Relaxed structures from a DFT study of these cases:
- tricarbonyl(2,3-dimethylbutadiene)ruthenium adsorbed on hydroxylated monoclinic HfO2(-111), with 2.3 terminal OH and 2.3 bridging OH per nm²
- the reaction Ru(dmbd)(CO)3 → RuC9H10O3* (in which the surface's O-H bond parts; Ru(dmbd)(CO)3 = tricarbonyl(2,3-dimethylbutadiene)ruthenium) on hydroxylated monoclinic HfO2(-111), with 2.3 terminal OH and 2.3 bridging OH per nm²
- the reaction Ru(dmbd)(CO)3 → Ru(dmbd)(CO)2* + CO (Ru(dmbd)(CO)3 = tricarbonyl(2,3-dimethylbutadiene)ruthenium) on hydroxylated monoclinic HfO2(-111), with 2.3 terminal OH and 2.3 bridging OH per nm²
- the reaction O-H* + Ru(dmbd)(CO)3 → O-Ru(CO)3(dmbd·H)* (Ru(dmbd)(CO)3 = tricarbonyl(2,3-dimethylbutadiene)ruthenium) on hydroxylated monoclinic HfO2(-111), with 2.3 terminal OH and 2.3 bridging OH per nm²

They can include metastable forms and reference structures, such as a clean host or a free molecule. Learned potentials proposed many of the starting structures, and made any amorphous part.

A slab (C9H22Hf36O81Ru), relaxed in r2SCAN+rVV10 with the first 45 atoms held:
149
Lattice="11.8704 0 0 -4.9449 11.0328 0 0 0 32.5" pbc="T T F"
H 5.751 0.775 6.004
H 0.148 4.439 6
H 6.411 8.122 6.001
O 6.536 0.742 6.556
O 0.933 4.409 6.553
O 7.196 8.091 6.554
H 7.313 2.317 6.789
H 1.708 5.995 6.787
H -3.897 9.674 6.787
O 7.827 3.063 7.194
O 2.221 6.74 7.193
O -3.384 10.418 7.194
O 10.59 0.437 7.717
O 4.985 4.115 7.717
O -0.62 7.793 7.717
O 4.18 0.523 7.891
O -1.425 4.201 7.891
O 4.84 7.878 7.891
O 1.743 1.992 8.309
Hf 9.5 2.307 8.263
O 8.008 5.67 8.308
Hf 3.895 5.984 8.263
O 2.403 9.348 8.307
Hf -1.71 9.662 8.263
Hf 6.26 0.164 8.485
O 8.253 0.694 8.528
Hf 3.756 2.563 8.468
Hf 0.655 3.841 8.484
O 2.648 4.372 8.528
Hf -1.849 6.241 8.467
Hf 6.92 7.519 8.484
O -2.957 8.05 8.527
Hf 4.416 9.918 8.467
Hf 0.508 0.409 8.787
Hf 6.774 4.087 8.787
Hf 1.168 7.764 8.787
O 5.817 2.116 9.188
O 0.213 5.793 9.187
O 6.478 9.47 9.187
O -0.556 2.245 9.378
O 5.71 5.923 9.378
O 0.104 9.6 9.378
O 8.502 3.201 9.728
O 2.897 6.879 9.728
O -2.708 10.556 9.728
O 3.697 2.764 10.433
O -1.906 6.45 10.437
O 4.362 10.12 10.434
O 6.612 0.146 10.786
O 1.006 3.828 10.788
O 7.279 7.505 10.793
O 0.206 0.297 10.939
O 6.471 3.977 10.938
O 0.864 7.658 10.941
Hf 5.49 1.974 11.292
Hf -0.12 5.661 11.304
Hf 6.157 9.331 11.296
Hf -0.268 2.277 11.542
Hf 5.999 5.956 11.543
O 4.223 0.412 11.614
O -1.383 4.09 11.612
O 4.886 7.77 11.612
Hf 0.389 9.635 11.565
O 9.625 1.679 11.674
Hf 8.511 3.492 11.75
O 4.02 5.361 11.673
Hf 2.906 7.175 11.748
O -1.583 9.035 11.689
Hf -2.695 10.848 11.755
Hf 8.361 0.117 11.981
Hf 2.754 3.8 11.977
Hf -2.841 7.468 12.002
O 1.77 1.792 12.353
O 8.035 5.469 12.357
O 2.429 9.153 12.352
O 7.23 1.945 12.502
O 1.63 5.636 12.503
O -3.969 9.306 12.516
O 4.552 3.005 12.839
O 5.213 10.357 12.846
O -1.059 6.67 12.867
O -0.281 2.542 13.571
O 5.983 6.215 13.573
O 0.379 9.911 13.6
O 8.798 3.503 13.907
O 3.21 7.205 13.915
O -2.395 10.886 13.939
O 2.421 3.675 14.064
O -3.183 7.33 14.102
O 3.094 11.016 14.081
Hf 1.469 1.688 14.503
Hf 7.731 5.348 14.503
Hf 2.132 9.038 14.497
O 5.594 1.394 14.777
Hf 7.588 1.925 14.792
Hf 4.492 3.223 14.797
O -0.006 5.067 14.773
Hf 1.981 5.609 14.791
O 6.26 8.748 14.751
Hf -3.611 9.283 14.806
Hf 5.16 10.564 14.808
Hf -1.119 6.878 14.855
O 0.245 0.096 14.999
Hf -1.265 3.461 15.034
O 6.507 3.771 14.998
Hf 5.009 7.147 15.034
O 0.912 7.451 14.987
Hf -0.609 10.838 15.096
O 9.665 1.564 15.415
O 4.06 5.249 15.41
O -1.544 8.918 15.398
O 3.252 1.711 15.542
O -2.365 5.298 15.55
O 3.926 9.019 15.586
O 0.414 2.709 16.099
O 6.682 6.386 16.103
O 1.142 10.054 16.093
H 0.938 3.46 16.488
H 7.2 7.135 16.497
H 1.643 10.82 16.477
O 7.331 1.365 16.742
O 1.753 4.98 16.733
O -3.903 8.706 16.745
H 2.613 4.851 17.143
H 8.166 1.327 17.216
O -0.747 6.764 17.307
H -3.113 8.666 17.291
O -1.089 10.928 17.576
H 2.831 8.114 18.01
C -0.582 7.52 18.161
H 2.831 10.12 18.341
C -0.78 10.146 18.373
H 2.299 6.532 18.587
C 2.705 7.495 18.899
H 6.99 0.417 19.194
H 3.694 7.323 19.336
C 2.561 10.5 19.325
Ru -0.284 8.761 19.554
C 1.81 8.125 19.923
H 3.487 10.695 19.877
C 1.727 9.538 20.109
H 0.874 6.27 20.478
C -1.896 8.55 20.588
C 0.924 7.325 20.722
H 5.524 0.041 21.076
C 0.753 10.005 21.055
O -2.834 8.424 21.228
H 0.786 7.548 21.773
H 0.649 9.519 22.017

A slab (C9H22Hf36O81Ru), relaxed in r2SCAN+rVV10 with the first 45 atoms held:
149
Lattice="11.8704 0 0 -4.9449 11.0328 0 0 0 32.5" pbc="T T F"
H 5.751 0.775 6.004
H 0.148 4.439 6
H 6.411 8.122 6.001
O 6.536 0.742 6.556
O 0.933 4.409 6.553
O 7.196 8.091 6.554
H 7.313 2.317 6.789
H 1.708 5.995 6.787
H -3.897 9.674 6.787
O 7.827 3.063 7.194
O 2.221 6.74 7.193
O -3.384 10.418 7.194
O 10.59 0.437 7.717
O 4.985 4.115 7.717
O -0.62 7.793 7.717
O 4.18 0.523 7.891
O -1.425 4.201 7.891
O 4.84 7.878 7.891
O 1.743 1.992 8.309
Hf 9.5 2.307 8.263
O 8.008 5.67 8.308
Hf 3.895 5.984 8.263
O 2.403 9.348 8.307
Hf -1.71 9.662 8.263
Hf 6.26 0.164 8.485
O 8.253 0.694 8.528
Hf 3.756 2.563 8.468
Hf 0.655 3.841 8.484
O 2.648 4.372 8.528
Hf -1.849 6.241 8.467
Hf 6.92 7.519 8.484
O -2.957 8.05 8.527
Hf 4.416 9.918 8.467
Hf 0.508 0.409 8.787
Hf 6.774 4.087 8.787
Hf 1.168 7.764 8.787
O 5.817 2.116 9.188
O 0.213 5.793 9.187
O 6.478 9.47 9.187
O -0.556 2.245 9.378
O 5.71 5.923 9.378
O 0.104 9.6 9.378
O 8.502 3.201 9.728
O 2.897 6.879 9.728
O -2.708 10.556 9.728
O 3.699 2.77 10.44
O -1.904 6.442 10.432
O 4.357 10.119 10.431
O 6.61 0.153 10.788
O 1.013 3.825 10.796
O 7.273 7.501 10.783
O 0.205 0.304 10.939
O 6.471 3.975 10.941
O 0.864 7.651 10.937
Hf 5.483 1.984 11.305
Hf -0.109 5.652 11.295
Hf 6.153 9.33 11.291
Hf 5.996 5.953 11.543
Hf 0.392 9.632 11.543
O 4.224 0.414 11.619
Hf -0.269 2.282 11.566
O -1.38 4.091 11.608
O 4.883 7.767 11.611
O 9.625 1.681 11.683
O 4.021 5.356 11.683
O -1.584 9.038 11.674
Hf 8.519 3.497 11.751
Hf 2.905 7.169 11.751
Hf -2.702 10.853 11.751
Hf 8.361 0.112 11.975
Hf 2.762 3.791 12.004
Hf -2.848 7.478 11.976
O 8.038 5.471 12.35
O 2.425 9.145 12.346
O 1.765 1.795 12.364
O 7.24 1.953 12.512
O 1.63 5.625 12.517
O -3.977 9.31 12.493
O -1.051 6.681 12.843
O 5.208 10.355 12.836
O 4.549 2.994 12.873
O -0.285 2.557 13.602
O 5.992 6.225 13.57
O 0.38 9.889 13.575
O 8.829 3.532 13.931
O 3.194 7.211 13.919
O -2.41 10.869 13.915
O 2.428 3.657 14.105
O -3.18 7.355 14.064
O 3.072 10.997 14.065
Hf 1.461 1.679 14.513
Hf 7.739 5.367 14.493
Hf 2.129 9.035 14.506
O 6.258 8.742 14.737
O 5.602 1.394 14.777
Hf 7.599 1.921 14.758
O -0.015 5.072 14.789
Hf 1.984 5.605 14.811
Hf -1.111 6.904 14.802
Hf -3.622 9.282 14.801
Hf 5.153 10.559 14.796
Hf 4.491 3.208 14.859
O 0.239 0.089 15.003
O 6.529 3.771 14.971
Hf 5.003 7.148 15.028
O 0.904 7.451 15.01
Hf -0.605 10.821 15.034
Hf -1.266 3.477 15.104
O 9.662 1.53 15.363
O 4.06 5.265 15.389
O -1.549 8.928 15.419
O -2.356 5.395 15.546
O 3.253 1.637 15.57
O 3.921 9.021 15.577
O 0.445 2.696 16.11
O 6.675 6.381 16.105
O 1.076 10.063 16.104
H 0.959 3.441 16.515
H 7.192 7.137 16.495
H 1.61 10.821 16.464
O 7.365 1.287 16.71
O 1.738 5.006 16.748
O 7.96 8.679 16.729
H 8.227 1.185 17.123
H 2.558 4.948 17.245
O 5.044 3.329 17.34
H -3.117 8.631 17.268
O 9.731 3.495 17.474
C 5.951 3.556 18.015
C 8.783 3.654 18.119
H 6.229 0.497 18.962
H 8.315 0.301 19.222
Ru 7.326 3.772 19.312
C 7.267 5.686 19.53
H 9.783 1.217 19.618
H 4.768 1.211 19.653
O 7.237 6.818 19.677
C 5.786 0.891 19.877
C 8.82 0.875 19.998
C 6.575 2.028 20.456
C 8 2.027 20.495
H 5.722 0.077 20.605
H 9.026 0.194 20.829
H 4.86 3.288 20.766
C 5.93 3.223 20.931
H 9.7 3.284 20.895
C 8.622 3.226 21.002
H 6.267 3.698 21.844
H 8.246 3.691 21.905

A slab (C9H22Hf36O81Ru), relaxed in r2SCAN+rVV10 with the first 45 atoms held:
149
Lattice="11.8704 0 0 -4.9449 11.0328 0 0 0 32.5" pbc="T T F"
H 5.751 0.775 6.004
H 0.148 4.439 6
H 6.411 8.122 6.001
O 6.536 0.742 6.556
O 0.933 4.409 6.553
O 7.196 8.091 6.554
H 7.313 2.317 6.789
H 1.708 5.995 6.787
H -3.897 9.674 6.787
O 7.827 3.063 7.194
O 2.221 6.74 7.193
O -3.384 10.418 7.194
O 10.59 0.437 7.717
O 4.985 4.115 7.717
O -0.62 7.793 7.717
O 4.18 0.523 7.891
O -1.425 4.201 7.891
O 4.84 7.878 7.891
O 1.743 1.992 8.309
Hf 9.5 2.307 8.263
O 8.008 5.67 8.308
Hf 3.895 5.984 8.263
O 2.403 9.348 8.307
Hf -1.71 9.662 8.263
Hf 6.26 0.164 8.485
O 8.253 0.694 8.528
Hf 3.756 2.563 8.468
Hf 0.655 3.841 8.484
O 2.648 4.372 8.528
Hf -1.849 6.241 8.467
Hf 6.92 7.519 8.484
O -2.957 8.05 8.527
Hf 4.416 9.918 8.467
Hf 0.508 0.409 8.787
Hf 6.774 4.087 8.787
Hf 1.168 7.764 8.787
O 5.817 2.116 9.188
O 0.213 5.793 9.187
O 6.478 9.47 9.187
O -0.556 2.245 9.378
O 5.71 5.923 9.378
O 0.104 9.6 9.378
O 8.502 3.201 9.728
O 2.897 6.879 9.728
O -2.708 10.556 9.728
O 3.696 2.765 10.431
O -1.914 6.423 10.432
O 4.358 10.118 10.436
O 6.62 0.151 10.795
O 0.995 3.82 10.788
O 7.275 7.486 10.788
O 0.204 0.303 10.942
O 6.476 3.976 10.939
O 0.869 7.661 10.936
Hf 5.49 1.979 11.294
Hf -0.114 5.653 11.291
Hf 6.154 9.324 11.29
Hf 0.39 9.638 11.536
O 4.221 0.418 11.603
Hf -0.273 2.276 11.584
Hf 5.996 5.946 11.558
O 4.89 7.76 11.615
O 9.623 1.672 11.671
O -1.378 4.089 11.663
O 4.02 5.358 11.662
O -1.587 9.041 11.66
Hf -2.705 10.854 11.746
Hf 8.518 3.482 11.759
Hf 2.911 7.171 11.751
Hf 8.372 0.114 11.999
Hf 2.751 3.804 11.97
Hf -2.846 7.479 11.97
O 1.761 1.804 12.357
O 8.044 5.443 12.383
O 2.436 9.153 12.366
O 7.236 1.959 12.513
O 1.626 5.629 12.485
O -3.974 9.307 12.489
O 4.546 3.02 12.831
O -1.042 6.708 12.825
O 5.218 10.326 12.847
O -0.337 2.474 13.631
O 5.977 6.193 13.593
O 0.375 9.907 13.561
O 3.206 7.154 13.906
O -2.398 10.868 13.903
O 8.831 3.453 14.014
O -3.176 7.354 14.048
O 8.096 0.027 14.108
O 2.427 3.679 14.065
Hf 1.451 1.671 14.493
Hf 7.738 5.352 14.52
Hf 2.111 9.031 14.489
O 5.58 1.398 14.67
O 0.001 5.122 14.729
Hf 7.503 1.929 14.813
Hf 4.463 3.222 14.792
Hf 2.001 5.613 14.801
Hf -1.108 6.946 14.781
O 6.279 8.685 14.755
Hf -3.597 9.267 14.804
Hf 5.197 10.427 14.822
O 0.26 0.05 14.983
O 6.484 3.771 14.996
O 0.913 7.467 14.985
Hf -0.615 10.83 15.027
Hf -1.224 3.607 15.118
Hf 5.002 7.099 15.088
O 4.057 5.228 15.433
O -1.533 8.942 15.396
O 3.276 1.665 15.538
O -2.328 5.437 15.525
O 3.898 8.952 15.476
O 9.758 1.393 15.61
O 0.537 2.757 16.028
O 6.713 6.349 16.099
O 1.071 10.071 16.071
H 1.028 3.459 16.52
H 7.219 7.099 16.518
H 1.579 10.834 16.468
O 7.23 1.295 16.71
O 1.704 5.089 16.74
O -3.861 8.614 16.704
C 9.969 1.723 16.932
O 9.89 2.995 17.045
H 2.477 5.086 17.31
H -3.105 8.637 17.295
H 7.924 1.154 17.37
O 5.134 8.478 17.813
C 5.201 9.641 17.815
O 1.581 0.374 17.929
C 0.437 0.374 18.058
Ru 10.445 0.384 18.397
H 8.202 3.107 18.994
H 7.132 1.76 19.416
H -1.275 3.055 19.419
H 2.213 10.685 19.561
C 8.011 2.322 19.727
C 10.544 2.049 19.82
C 9.231 1.475 19.922
H 3.155 9.276 20.057
C 9.188 0.078 20.208
C 2.964 10.328 20.266
C 5.515 10.47 20.404
H 5.503 9.389 20.488
H -0.574 1.821 20.565
H 7.772 2.815 20.675
H 6.277 10.952 21.003
H 2.536 10.39 21.272

A slab (C9H22Hf36O81Ru), relaxed in r2SCAN+rVV10 with the first 45 atoms held:
149
Lattice="11.8704 0 0 -4.9449 11.0328 0 0 0 32.5" pbc="T T F"
H 5.751 0.775 6.004
H 0.148 4.439 6
H 6.411 8.122 6.001
O 6.536 0.742 6.556
O 0.933 4.409 6.553
O 7.196 8.091 6.554
H 7.313 2.317 6.789
H 1.708 5.995 6.787
H -3.897 9.674 6.787
O 7.827 3.063 7.194
O 2.221 6.74 7.193
O -3.384 10.418 7.194
O 10.59 0.437 7.717
O 4.985 4.115 7.717
O -0.62 7.793 7.717
O 4.18 0.523 7.891
O -1.425 4.201 7.891
O 4.84 7.878 7.891
O 1.743 1.992 8.309
Hf 9.5 2.307 8.263
O 8.008 5.67 8.308
Hf 3.895 5.984 8.263
O 2.403 9.348 8.307
Hf -1.71 9.662 8.263
Hf 6.26 0.164 8.485
O 8.253 0.694 8.528
Hf 3.756 2.563 8.468
Hf 0.655 3.841 8.484
O 2.648 4.372 8.528
Hf -1.849 6.241 8.467
Hf 6.92 7.519 8.484
O -2.957 8.05 8.527
Hf 4.416 9.918 8.467
Hf 0.508 0.409 8.787
Hf 6.774 4.087 8.787
Hf 1.168 7.764 8.787
O 5.817 2.116 9.188
O 0.213 5.793 9.187
O 6.478 9.47 9.187
O -0.556 2.245 9.378
O 5.71 5.923 9.378
O 0.104 9.6 9.378
O 8.502 3.201 9.728
O 2.897 6.879 9.728
O -2.708 10.556 9.728
O 3.7 2.771 10.441
O -1.904 6.442 10.432
O 4.357 10.119 10.431
O 6.61 0.153 10.789
O 1.013 3.826 10.795
O 7.273 7.502 10.783
O 0.205 0.305 10.94
O 6.471 3.975 10.941
O 0.863 7.651 10.938
Hf 5.484 1.985 11.307
Hf -0.109 5.652 11.294
Hf 6.152 9.33 11.29
Hf 5.996 5.953 11.542
Hf 0.391 9.632 11.544
O 4.224 0.414 11.618
Hf -0.268 2.283 11.567
O -1.381 4.091 11.605
O 4.883 7.767 11.612
O 9.626 1.68 11.684
O 4.02 5.357 11.682
O -1.585 9.038 11.674
Hf 8.519 3.495 11.751
Hf 2.904 7.169 11.751
Hf -2.701 10.855 11.75
Hf 8.36 0.113 11.976
Hf 2.763 3.792 12.005
Hf -2.847 7.477 11.975
O 8.039 5.47 12.348
O 2.425 9.145 12.347
O 1.766 1.797 12.364
O 7.241 1.953 12.511
O 1.629 5.625 12.517
O -3.977 9.31 12.495
O -1.052 6.68 12.843
O 5.207 10.352 12.836
O 4.55 2.997 12.875
O -0.283 2.564 13.602
O 5.99 6.22 13.569
O 0.377 9.889 13.575
O 8.829 3.533 13.932
O 3.193 7.207 13.918
O -2.408 10.872 13.912
O 2.432 3.661 14.107
O -3.181 7.354 14.064
O 3.071 10.996 14.066
Hf 1.462 1.683 14.513
Hf 7.742 5.362 14.49
Hf 2.128 9.036 14.508
O 6.26 8.741 14.744
O 5.601 1.394 14.773
Hf 7.6 1.919 14.766
O -0.016 5.072 14.789
Hf 1.981 5.606 14.812
Hf -1.113 6.903 14.802
Hf -3.623 9.288 14.785
Hf 5.152 10.558 14.796
Hf 4.495 3.209 14.864
O 0.238 0.091 14.992
O 6.53 3.771 14.974
Hf 5 7.145 15.023
O 0.903 7.451 15.009
Hf -0.603 10.824 15.036
Hf -1.267 3.475 15.108
O 9.665 1.527 15.354
O 4.06 5.268 15.405
O -1.554 8.929 15.419
O 3.253 1.64 15.569
O -2.355 5.394 15.553
O 3.921 9.016 15.576
O 0.444 2.696 16.11
O 6.687 6.385 16.096
O 1.074 10.062 16.099
H 0.957 3.442 16.518
H 7.212 7.147 16.455
H 1.598 10.816 16.481
O 7.356 1.29 16.708
O 1.728 5.007 16.749
O -3.9 8.708 16.733
H 8.193 1.156 17.161
H 2.548 4.938 17.246
H -3.067 8.702 17.213
O 5.077 3.293 17.373
O 9.698 3.442 17.48
C 5.969 3.505 18.072
C 8.775 3.596 18.163
H 8.475 6.969 18.432
H 6.411 7.321 18.566
H 4.937 6.385 18.872
H -1.984 6.363 19.312
C 5.823 6.824 19.335
Ru 7.33 3.819 19.367
C -2.997 6.749 19.42
H 5.474 7.587 20.038
H -2.937 7.69 19.976
C 7.312 2.051 20.107
C 6.592 5.788 20.096
C 8.017 5.772 20.168
O 7.313 1.01 20.579
H 4.847 4.643 20.613
C 5.914 4.723 20.787
H 9.679 4.604 20.871
C 8.603 4.709 20.935
H 6.213 4.45 21.792
H 8.188 4.44 21.899

A slab (C9H22Hf36O81Ru), relaxed in r2SCAN+rVV10 with the first 45 atoms held:
149
Lattice="11.8704 0 0 -4.9449 11.0328 0 0 0 32.5" pbc="T T F"
H 5.751 0.775 6.004
H 0.148 4.439 6
H 6.411 8.122 6.001
O 6.536 0.742 6.556
O 0.933 4.409 6.553
O 7.196 8.091 6.554
H 7.313 2.317 6.789
H 1.708 5.995 6.787
H -3.897 9.674 6.787
O 7.827 3.063 7.194
O 2.221 6.74 7.193
O -3.384 10.418 7.194
O 10.59 0.437 7.717
O 4.985 4.115 7.717
O -0.62 7.793 7.717
O 4.18 0.523 7.891
O -1.425 4.201 7.891
O 4.84 7.878 7.891
O 1.743 1.992 8.309
Hf 9.5 2.307 8.263
O 8.008 5.67 8.308
Hf 3.895 5.984 8.263
O 2.403 9.348 8.307
Hf -1.71 9.662 8.263
Hf 6.26 0.164 8.485
O 8.253 0.694 8.528
Hf 3.756 2.563 8.468
Hf 0.655 3.841 8.484
O 2.648 4.372 8.528
Hf -1.849 6.241 8.467
Hf 6.92 7.519 8.484
O -2.957 8.05 8.527
Hf 4.416 9.918 8.467
Hf 0.508 0.409 8.787
Hf 6.774 4.087 8.787
Hf 1.168 7.764 8.787
O 5.817 2.116 9.188
O 0.213 5.793 9.187
O 6.478 9.47 9.187
O -0.556 2.245 9.378
O 5.71 5.923 9.378
O 0.104 9.6 9.378
O 8.502 3.201 9.728
O 2.897 6.879 9.728
O -2.708 10.556 9.728
O 3.7 2.772 10.439
O -1.905 6.444 10.434
O 4.359 10.122 10.433
O 6.611 0.153 10.787
O 1.012 3.826 10.793
O 7.274 7.502 10.784
O 0.205 0.3 10.938
O 6.47 3.976 10.941
O 0.865 7.653 10.939
Hf 5.485 1.982 11.306
Hf -0.112 5.653 11.297
Hf 6.152 9.332 11.295
Hf -0.266 2.278 11.546
Hf 5.998 5.954 11.545
Hf 0.392 9.634 11.543
O 4.222 0.413 11.616
O -1.38 4.091 11.614
O 4.883 7.77 11.613
O 9.625 1.682 11.676
O 4.023 5.359 11.687
Hf 2.906 7.175 11.75
O -1.584 9.036 11.677
Hf 8.512 3.495 11.751
Hf -2.7 10.848 11.752
Hf 8.36 0.119 11.982
Hf 2.763 3.791 12.002
Hf -2.849 7.474 11.985
O 2.427 9.154 12.349
O 1.769 1.791 12.359
O 8.039 5.471 12.354
O 7.236 1.95 12.51
O 1.634 5.627 12.509
O -3.976 9.303 12.502
O -1.055 6.683 12.848
O 5.211 10.363 12.846
O 4.545 2.991 12.873
O -0.281 2.537 13.578
O 6 6.234 13.57
O 0.383 9.899 13.575
O 8.812 3.525 13.918
O 3.191 7.222 13.914
O -2.413 10.869 13.917
O 2.42 3.652 14.101
O -3.179 7.339 14.085
O 3.084 11.015 14.079
Hf 1.466 1.676 14.509
Hf 7.737 5.36 14.506
Hf 2.128 9.042 14.509
O -0.012 5.071 14.743
O 6.257 8.753 14.741
O 5.597 1.394 14.783
Hf 7.594 1.927 14.794
Hf 1.983 5.613 14.795
Hf -1.114 6.888 14.812
Hf -3.621 9.279 14.81
Hf 5.154 10.571 14.809
Hf 4.483 3.208 14.86
O 0.242 0.094 15.016
Hf -1.259 3.47 15.04
O 6.515 3.774 14.974
Hf 5.001 7.159 15.018
O 0.898 7.455 14.998
Hf -0.604 10.817 15.036
O 9.668 1.57 15.401
O 4.054 5.271 15.362
O -1.548 8.923 15.413
O 3.245 1.636 15.57
O -2.346 5.342 15.57
O 3.922 9.027 15.571
O 0.423 2.717 16.106
O 6.658 6.377 16.105
O 1.073 10.061 16.103
H 0.939 3.479 16.486
H 7.178 7.12 16.514
H 1.601 10.803 16.5
O 7.347 1.302 16.726
O 1.708 5.023 16.724
O 7.96 8.672 16.732
H 5.303 4.203 17.099
H 8.149 1.253 17.254
H 2.506 4.995 17.262
H -3.126 8.613 17.285
H 5.523 2.388 17.376
C 5.089 3.328 17.703
H 4.776 5.844 17.94
H 2.345 1.964 18.141
H 3.843 1.153 18.587
C 3.953 3.286 18.585
C 3.206 2.009 18.816
O 8.373 5.256 18.781
C 4.459 5.642 18.957
C 3.621 4.507 19.248
C 7.399 4.782 19.151
H 4.3 6.528 19.562
Ru 5.734 4.008 19.701
H 1.562 4.817 19.666
H 2.845 1.91 19.838
C 6.372 2.269 20.183
C 2.485 4.617 20.22
O 6.742 1.213 20.429
H 2.336 3.712 20.806
H 2.647 5.451 20.903
C 5.71 4.625 21.505
O 5.665 5.014 22.581

A slab (C9H22Hf36O81Ru), relaxed in r2SCAN+rVV10 with the first 45 atoms held:
149
Lattice="11.8704 0 0 -4.9449 11.0328 0 0 0 32.5" pbc="T T F"
H 5.751 0.775 6.004
H 0.148 4.439 6
H 6.411 8.122 6.001
O 6.536 0.742 6.556
O 0.933 4.409 6.553
O 7.196 8.091 6.554
H 7.313 2.317 6.789
H 1.708 5.995 6.787
H -3.897 9.674 6.787
O 7.827 3.063 7.194
O 2.221 6.74 7.193
O -3.384 10.418 7.194
O 10.59 0.437 7.717
O 4.985 4.115 7.717
O -0.62 7.793 7.717
O 4.18 0.523 7.891
O -1.425 4.201 7.891
O 4.84 7.878 7.891
O 1.743 1.992 8.309
Hf 9.5 2.307 8.263
O 8.008 5.67 8.308
Hf 3.895 5.984 8.263
O 2.403 9.348 8.307
Hf -1.71 9.662 8.263
Hf 6.26 0.164 8.485
O 8.253 0.694 8.528
Hf 3.756 2.563 8.468
Hf 0.655 3.841 8.484
O 2.648 4.372 8.528
Hf -1.849 6.241 8.467
Hf 6.92 7.519 8.484
O -2.957 8.05 8.527
Hf 4.416 9.918 8.467
Hf 0.508 0.409 8.787
Hf 6.774 4.087 8.787
Hf 1.168 7.764 8.787
O 5.817 2.116 9.188
O 0.213 5.793 9.187
O 6.478 9.47 9.187
O -0.556 2.245 9.378
O 5.71 5.923 9.378
O 0.104 9.6 9.378
O 8.502 3.201 9.728
O 2.897 6.879 9.728
O -2.708 10.556 9.728
O 3.696 2.774 10.439
O -1.898 6.439 10.428
O 4.358 10.118 10.433
O 6.609 0.145 10.792
O 1.018 3.827 10.796
O 7.272 7.518 10.792
O 0.206 0.3 10.943
O 6.466 3.979 10.945
O 0.863 7.651 10.936
Hf 5.484 1.993 11.31
Hf -0.097 5.645 11.29
Hf 6.143 9.334 11.288
Hf 0.387 9.631 11.545
O 4.222 0.413 11.607
Hf -0.268 2.287 11.573
O -1.378 4.088 11.597
Hf 5.991 5.964 11.578
O 4.878 7.77 11.604
O 9.633 1.667 11.681
Hf 8.521 3.479 11.739
O 4.026 5.363 11.703
O -1.6 9.04 11.665
Hf -2.696 10.87 11.738
Hf 2.906 7.172 11.758
Hf 8.354 0.112 11.98
Hf 2.77 3.793 12.012
Hf -2.84 7.468 11.956
O 8.056 5.463 12.313
O 1.759 1.801 12.361
O 2.415 9.146 12.352
O 7.244 1.949 12.496
O 1.638 5.631 12.518
O -3.988 9.317 12.53
O -1.042 6.68 12.828
O 4.539 2.986 12.87
O 5.207 10.324 12.856
O -0.293 2.573 13.607
O 6.036 6.287 13.6
O 0.339 9.855 13.583
O 8.838 3.515 13.915
O 3.202 7.228 13.949
O -2.401 10.868 13.881
O -3.172 7.359 14.044
O 2.421 3.652 14.109
O 3.06 11.009 14.056
Hf 7.773 5.323 14.421
Hf 1.453 1.695 14.509
Hf 2.118 9.045 14.509
O 5.593 1.372 14.742
Hf -3.608 9.305 14.677
Hf 7.592 1.913 14.784
O 0.002 5.072 14.791
Hf 1.999 5.604 14.822
Hf -1.092 6.899 14.781
Hf 5.144 10.583 14.812
Hf 4.486 3.202 14.879
O 6.529 3.756 14.921
O 6.299 8.76 14.916
O 0.253 0.091 14.98
O 0.901 7.455 15.02
Hf -0.607 10.836 15.045
Hf -1.273 3.485 15.131
Hf 4.972 7.187 15.128
O 4.085 5.244 15.335
O 9.67 1.528 15.357
O 3.235 1.608 15.546
O -2.325 5.398 15.481
O -1.644 8.929 15.463
O 3.905 9.066 15.557
O 6.847 6.278 16.048
O 0.437 2.703 16.121
O 1.055 10.065 16.103
H 0.961 3.434 16.536
H 1.581 10.812 16.502
O 7.324 1.294 16.702
O 1.771 5.017 16.75
O -3.83 8.986 16.927
H 7.251 8.501 17.21
H 8.109 1.29 17.257
O 4.882 3.105 17.259
H 2.571 4.986 17.284
C 6.306 6.215 17.257
O 5.305 7.021 17.317
H -3.05 8.557 17.3
O 9.364 3.577 17.412
C 8.441 4.174 17.828
C 5.693 3.696 17.864
Ru 6.908 4.849 18.663
H 6.231 8.228 19.543
H 4.737 6.387 19.753
H 7.977 8.1 19.857
C 5.515 5.731 20.125
H -2.318 6.746 20.149
C 6.987 7.809 20.209
C 6.809 6.324 20.319
H -1.877 5.076 20.513
C 7.551 4.03 20.638
C 7.883 5.425 20.591
H 8.382 3.337 20.7
H 5.171 4.95 20.793
C -2.568 5.881 20.762
H 6.657 3.7 21.153
H 6.842 8.273 21.191
H -2.391 6.152 21.808
